Q: What does rev-vdW-DF2 give for a (11-20)-oriented BaSrPt surface (space group No. 156) (film thickness 4.4 Å)?
A: The ionization energy is 2.46 eV.

Task: estimate the PET-OMat-S (machine-learned potential) result for ruthenium monophosphide (space group No. 12).
Answer: Voigt–Reuss–Hill shear modulus 36.45 GPa, modulus of elasticity (Hill average) 103.2 GPa, VRH Poisson's ratio 0.415, longitudinal sound speed in the polycrystalline material 5.644 km s⁻¹, speed of sound (shear waves, polycrystal) 2.147 km s⁻¹ and Debye temperature from elastic wave velocities 301.8 K

Task: estimate the MVS result for an Ag<sub>Pd</sub><sup>0</sup> center in Ca<sub>4</sub>PdAg (space group No. 123) (supercell of 24 atoms).
Answer: average DOS within approximately ±0.4 eV of the Fermi level 0.614 states/eV per atom

Task: estimate the GGA-PBEsol result for a (010)-oriented Nb<sub>2</sub>W<sub>2</sub>Mo surface (space group No. 42) (film thickness 9.0 Å).
Answer: specific surface energy 2.99 J/m^2

Task: estimate the GGA-PBEsol result for BiSb<sub>3</sub>W<sub>2</sub>O<sub>12</sub> (space group No. 8) (remark: doubtful: the cell and its end members may not have kept one structure).
Answer: ΔE<sub>mix</sub> vs. C2/m Bi<sub>2</sub>WO<sub>6</sub> and C2/m Sb<sub>2</sub>WO<sub>6</sub> 6.573 meV atom⁻¹

Q: What does B1WC give for Cd<sub>4</sub>OSe<sub>3</sub> (space group No. 31)?
A: The theoretical energy band gap is 1.09 eV.

Q: What does SevenNet-0 (machine-learned potential) give for a Ni<sub>Ru</sub><sup>0</sup> center in Ru<sub>2</sub>Co<sub>3</sub>NiAl<sub>6</sub> (space group No. 47) (24-atom supercell, referenced to the pure elements)?
A: The ΔE<sub>f</sub> is 0.16 eV.

Q: What does r2SCAN+D3(BJ) give for a sheet of TiMo<sub>2</sub>S<sub>6</sub> (space group No. 8) (2-layer stack)?
A: The cleavage energy is 0.48 J/m^2.

Task: estimate the MACE-MPA-0+D3(BJ) (machine-learned potential) result for BaSr<sub>3</sub>PBr<sub>5</sub> (space group No. 44).
Answer: Voigt–Reuss–Hill shear modulus 15.74 GPa, modulus of elasticity (Hill average) 40.08 GPa, maximum phonon frequency at Γ (simulation cell) 226.1 cm-1, VRH Poisson's ratio 0.273, longitudinal sound speed in the polycrystalline material 3.523 km s⁻¹ and speed of sound (shear waves, polycrystal) 1.968 km s⁻¹

Task: estimate the PBEsol+D3(BJ)+U result for Eu<sub>2</sub>Zn<sub>4</sub>Si<sub>3</sub>Ge (space group No. 38).
Answer: average DOS within approximately ±0.4 eV of the Fermi level 0.283 states/eV per atom, spin polarization around the Fermi energy 13.47 % and largest local magnetic moment (spin contribution) 6.715 Bohr magnetons

Task: estimate the GGA-PBEsol result for the (010) surface of NbPtSi (space group Pnma) (9.5 Å film).
Answer: E<sub>vac</sub> − E<sub>F</sub> 4.68 eV

Task: estimate the GGA-PBEsol result for MgCd<sub>3</sub>TeSe<sub>3</sub> (space group No. 160).
Answer: mean atomic volume 29.2 Å3/atom

Task: estimate the r2SCAN+SOC result for the (010) surface of ScZnSn (space group Pnma) (4.3 Å film).
Answer: average DOS within approximately ±0.2 eV of the Fermi level 0.909 states/eV per atom

Task: estimate the GGA-PBEsol result for a (001)-oriented Au<sub>5</sub>Ag<sub>2</sub>In<sub>3</sub> surface (space group No. 15) (film thickness 7.7 Å).
Answer: E<sub>vac</sub> − E<sub>F</sub> 4.58 eV

Task: estimate the HSE result for ScCu<sub>2</sub>O<sub>4</sub> (space group No. 15).
Answer: largest local magnetic moment (spin contribution) 0.680 Bohr magnetons

Q: What does HSE give for Mg<sub>2</sub>Pb<sub>2</sub>SnS<sub>5</sub> (space group No. 160)?
A: The theoretical energy band gap is 0.77 eV.

Task: estimate the TM result for a v<sub>Au</sub><sup>0</sup> center (next to 2 Au, 8 Pd and 2 Sc) in Sc<sub>2</sub>Pd<sub>5</sub>Au<sub>5</sub> (space group No. 12) (36-atom supercell, referenced to the pure elements) (remark: doubtful: it includes the strain energy of another functional's geometry).
Answer: ΔE<sub>f</sub> 2.11 eV

Q: What does rev-vdW-DF2 give for the (0001) surface of Au6AgSn8 (space group R-3) (12.5 Å film)?
A: The average DOS within approximately ±0.2 eV of the Fermi level is 0.454 states/eV per atom.

Task: estimate the MS1 result for a neutral Ta vacancy (14-fold site) in Ta3Ni2 (space group I4/mmm) (25-atom cell).
Answer: average DOS within approximately ±0.4 eV of the Fermi level 0.798 states/eV per atom

Q: What does HSEsol give for the (001) surface of TaNb2W8 (space group C2/m) (13.7 Å film)?
A: The average DOS within approximately ±0.2 eV of the Fermi level is 0.520 states/eV per atom.

Task: estimate the r2SCAN+rVV10 result for Mn substituting for V (site 2 of 2) in Ta3NbV2C6 (space group P3m1) (1 in 8) (remark: doubtful).
Answer: energy of substitution 1.58 eV

Q: What does r2SCAN+rVV10 give for a (010)-oriented AgAl<sub>3</sub> surface (space group No. 59) (film thickness 4.0 Å)?
A: The E<sub>vac</sub> − E<sub>F</sub> is 4.56 eV.

Q: What does DFT-LDA give for CsTlCu2Cl4 (space group I222) (remark: doubtful: it includes the strain energy of another functional's geometry)?
A: The heat of formation is -1.04 eV/atom.

Q: What does DFT-LDA give for a (10-10)-oriented Sc<sub>2</sub>ZrO surface (space group No. 194) (film thickness 13.6 Å)?
A: The average DOS within approximately ±0.2 eV of the Fermi level is 0.980 states/eV per atom.